Calculated properties

| crystal | symmetry | system | method | remark | result | experiment |
|---|---|---|---|---|---|---|
| AgInSn | Ima2, #46 | - | DFT (PBEsol) | - | unit cell dimension a 5.727 Å; lattice parameter b 6.845 Å; c 6.813 Å; D<sub>calc</sub> 8.490 g/cm³; average nearest-neighbor distance ⟨d<sub>NN</sub>⟩ 2.918 Å | - |
| ScAlGe | I4/mmm, #139 | - | r2SCAN meta-GGA | - | unit cell dimension a 3.950 Å; c 13.73 Å; D<sub>calc</sub> 4.482 g/cm³; average nearest-neighbor distance ⟨d<sub>NN</sub>⟩ 2.744 Å | - |
| Ba<sub>3</sub>Al<sub>2</sub>MoO<sub>9</sub> | P-3m1, #164 | - | HSE06 hybrid DFT | - | unit cell dimension a 5.568 Å; c 6.847 Å; D<sub>calc</sub> 6.376 g/cm³; average nearest-neighbor distance ⟨d<sub>NN</sub>⟩ 2.074 Å; d<sub>min</sub>(O–first shell) 1.871 Å; maximum first-shell bond length around oxygen 2.133 Å | - |
| ordered Ti<sub>0.5</sub>Zr<sub>0.5</sub>SnSb | P4mm, #99 | - | r2SCAN meta-GGA | - | unit cell dimension a 3.991 Å; c 8.648 Å; D<sub>calc</sub> 7.473 g/cm³; average nearest-neighbor distance ⟨d<sub>NN</sub>⟩ 2.929 Å | - |
| cubic Laves phase TiCo<sub>2</sub> | - | - | r2SCAN meta-GGA | - | unit cell dimension a 6.578 Å; D<sub>calc</sub> 7.735 g/cm³; average nearest-neighbor distance ⟨d<sub>NN</sub>⟩ 2.460 Å | a = 6.704 Å (cubic) |
| LaPdCu<sub>2</sub> | R3m, #160 | - | r2SCAN meta-GGA | - | unit cell dimension a 4.264 Å; c 14.74 Å; D<sub>calc</sub> 7.994 g/cm³; average nearest-neighbor distance ⟨d<sub>NN</sub>⟩ 2.627 Å | - |
| chalcopyrite MgSnP<sub>2</sub> | - | uniaxially strained by +3.6% along [110] | r2SCAN meta-GGA | - | unit cell dimension a 6.008 Å; c 11.24 Å; D<sub>calc</sub> 3.358 g/cm³; average nearest-neighbor distance ⟨d<sub>NN</sub>⟩ 2.528 Å; d<sub>min</sub>(Mg–first shell) 2.552 Å; maximum first-shell bond length around magnesium 2.582 Å | - |
| LuSc<sub>2</sub>S<sub>4</sub> | C2/m, #12 | - | r2SCAN meta-GGA | - | unit cell dimension a 12.50 Å; lattice parameter b 3.724 Å; c 6.417 Å; D<sub>calc</sub> 4.448 g/cm³; average nearest-neighbor distance ⟨d<sub>NN</sub>⟩ 2.577 Å; angle β between the conventional lattice vectors a and c 100.7 degrees | - |
| ordered PbS<sub>0.25</sub>Se<sub>0.5</sub>Te<sub>0.25</sub> | R3m, #160 | P = 6 GPa | HSE06 hybrid DFT | - | unit cell dimension a 4.248 Å; c 41.57 Å; D<sub>calc</sub> 8.789 g/cm³; average nearest-neighbor distance ⟨d<sub>NN</sub>⟩ 2.976 Å; d<sub>min</sub>(S–first shell) 2.911 Å; maximum first-shell bond length around sulfur 2.917 Å | - |
| RhPt5 | P4/mmm | - | r2SCAN meta-GGA | - | unit cell dimension a 2.766 Å; c 11.78 Å; D<sub>calc</sub> 19.86 g/cm³; average nearest-neighbor distance ⟨d<sub>NN</sub>⟩ 2.743 Å; avg. distance from Rh to its 12 NNs 2.735 Å | - |
| PtMn | P4/mmm, #123 | uniaxially strained by +1.6% along [001] | r2SCAN meta-GGA | doubtful: the run may have ended in a false, metastable or unconverged electronic or spin state | unit cell dimension a 2.823 Å; c 3.719 Å | unstrained PtMn (L1_0, P4/mmm): a = 2.83, c = 3.665 Å (primitive tetragonal cell) |
| strontium orthogermanate (Sr<sub>2</sub>GeO<sub>4</sub>) | I4/mmm, #139 | (001)-plane biaxial strain: +1.5% | r2SCAN meta-GGA | - | unit cell dimension a 3.898 Å; c 12.26 Å; D<sub>calc</sub> 5.562 g/cm³; average nearest-neighbor distance ⟨d<sub>NN</sub>⟩ 2.074 Å; d<sub>min</sub>(Ge–first shell) 1.884 Å; maximum first-shell bond length around germanium 1.949 Å | - |